Na₃Ca₂ZrO₆ (space group C2/m, No. 12); DFT (r2SCAN); nearest neighbours (Zr–O): 2.12 Å; nearest neighbours (Ca–O): 2.34 Å; nearest neighbours (Na–O): 2.41 Å
ScZrCu (space group I4mm, No. 107); DFT (r2SCAN); nearest neighbours (Sc–Cu): 2.81 Å; nearest neighbours (Zr–Cu): 2.85 Å